At the r2SCAN level, interstitial chlorine (Cl_{i}) in hexagonal Ti2AlN [P6_3/mmc] (Cl at its preferred site, with 2 Ti and 3 Al in its coordination shell) shows a shortest Cl-Ti distance of 2.27 Å, a shortest Cl-Al distance of 2.31 Å and a distance of Cl from the nearest ideal Al site of 1.72 Å.